Computed values

Calculations on the band of the C-C stretch of CH bonded to two C and Hf (the lower in wavenumber of 2 such; one mode per cell) at the reacting site after the step O-Hf(C5H5)(NMe2)2* → O-HfH(C5H5)(NMe2)* + MeN=CH2 (earlier: HfCp(NMe2)3 binds at O-H and loses NMe2 as HNMe2) on (101) surface of α-cristobalite SiO2 with 4.9 Q³ silanols/nm² (A_cell = 1.6 nm²) with rev-vdW-DF2 (remark: the product may have lower forms) yield a bond length averaged over the stretching bonds of 1.422 Å.